Simulation summary

Crystal & Symmetry & Functional & R2SCAN gap with the coupling [eV] \\
\hline
C14H14F3NO3 & P-1, No. 2 & r2SCAN + SOC & 2.19 \\